Computed values

According to r²SCAN on r²SCAN+rVV10 geometries, a surface O atom (bonded to 3 Hf, and to Zr of the adsorbate; 1.4 Å below the adsorbate-free surface's top heavy atom) beside the adsorbed product of the step O-H* + O-Zr(NMe2)3* → (O)2Zr(NMe2)2* + HNMe2 (earlier: Zr(NMe2)4 binds at O-H and loses NMe2 as HNMe2) on hydroxylated monoclinic HfO2(-111), with 2.3 terminal OH and 2.3 bridging OH per nm² (coverage 0.76 per nm²) (remark: the product may have lower forms) has a net Bader charge of the oxygen atom in the ground state of -1.35 e and a final-state Bader charge of O, including the core-hole charge of -0.82 e.
According to r2SCAN, a Pt substitutional on Hf (Pt_Hf) in HfZrO4 (HZO) (space group Pc) (polar orthorhombic phase, Hf and Zr in alternate (001) planes, charge -4, atom: O with 1 Pt at 2.03 Å, 2 Zr at 2.06 to 2.57 Å, 1 Hf at 2.10 Å and 2 O at 2.52 to 2.53 Å, 2.0 Å from the defect) has a net Bader charge on O in the ground state of -1.20 e and a Bader charge difference Δq of O (defective minus pristine crystal) of 0.12 e.
According to r2SCAN, the Ca-vacancy pair (Ca_Al–V_Al) in α-alumina (charge -2) has a q_Bader(O) for one atom 4.3 Å from the defect center of -1.64 e, a q_Bader(O) for one atom 4.5 Å from the defect center of -1.64 e, a q_Bader(O) for one atom 4.6 Å from the defect center of -1.64 e and a q_Bader(Al) for one atom 5.0 Å from the defect center of 2.50 e.